[r2SCAN+rVV10] orthorhombic AgAcBaTe₃ in Pnma: shear modulus = 17 GPa, Young modulus = 44 GPa
[DFT (r2SCAN)] trigonal Zr₂SmN₃ in P3̄m1, (0001) facet: work function = 3.38 eV
[DFT (PBEsol)] orthorhombic SnAu₄Pd₅ in Cmmm: formation energy from the elements = -0.26 eV/atom
[r2SCAN+U ΔSCF, scaled to measurement] rhombohedral SrHfB₂O₆ in R3̄: absorption energy E_abs of the lowest Eu²⁺ 4f→5d transition = 3.14 eV, Eu²⁺ 5d–4f emission energy = 2.88 eV
[DFT (r2SCAN)] monoclinic Al₃TlRbCs₃S₈ in C2: formation energy from the elements = -1.34 eV/atom
[r2SCAN+rVV10] monoclinic Y₂Ca₃Te₆ in C2/m: bulk modulus B = 38 GPa
[DFT (r2SCAN)] tetragonal CdPt₄BaB₂ in I4̄2m: mass density = 10.66 g/cm^3, ΔE vs. competing phases = 11 meV per atom, energy of cohesion = 5.34 eV/atom, N(EF) = 0.17 per eV per atom
[DFT (r2SCAN)] hexagonal InCuO₃ in P6₃/mmc: volume per atom = 11.3 Å³ per atom
[DFT (r2SCAN)] rhombohedral ordered OsGe₀.₂₅Si₀.₇₅ in R3: mass density = 13.81 g/cm^3, ΔE vs. competing phases = 53 meV per atom, energy of cohesion = 6.54 eV/atom
[hybrid DFT (HSE06)] tetragonal NbBO₄ in I4₁/amd: computed electronic band gap = 4.24 eV
[r2SCAN+U] orthorhombic TiMnSr₄O₈ in Cmmm: E_f(V_O) at the surface = 3.73 eV
[r2SCAN+rVV10, without spin-orbit coupling, averaged at 300 K, over all directions] KLaS2 in R-3m: avg. mh* = 1.81 m_0
[DFT (r2SCAN)] tetragonal Sc₂Zn₂Bi₂Ba₃O₅ in I4/mmm: volume per atom = 19.7 Å³ per atom
[r2SCAN+U] Ga2Mo3O12 in R-3c: computed electronic band gap = 4.22 eV
[r2SCAN+rVV10] rhombohedral BiHg₂K₁₂Te₅ in R3̄m, neutral V_Te center, Te-rich: defect formation energy = 3.93 eV
[r2SCAN+rVV10] hexagonal Al₃DyC₃ in P6̄m2: formation energy from the elements = -0.43 eV/atom
[DFT (r2SCAN)] tetragonal Sc₂BrF₅ in P4/mmm: electronic part of the relative permittivity at the r²SCAN level = 2.48
[DFT (r2SCAN)] FeNi3Si2P10 in P-1, (11-1) surface, no spin: work function = 5.37 eV
[DFT (r2SCAN)] orthorhombic SnCdRh in Fddd: bulk modulus B = 107 GPa
[DFT (r2SCAN)] orthorhombic Al₂Te₃ in Cmc2₁, (010) facet: surface formation energy = 0.28 J/m^2
[r2SCAN+rVV10] LiAl6Sb6Br in Pmn21: shear modulus = 21 GPa, Young modulus = 54 GPa
[DFT (r2SCAN)] hexagonal W₂Nb₇CsSi₁₈N₃₆ in P6̄m2: largest atomic magnetic moment = 0.30 μ_B, μ0M = 0.00 T
[DFT (r2SCAN)] hexagonal ZnNaP in P6₃/mmc: formation energy from the elements = -0.56 eV/atom
[HSE06+D3] triclinic MoNaSe₂ in P1̄, non-spin-polarized: volume per atom = 18.4 Å³ per atom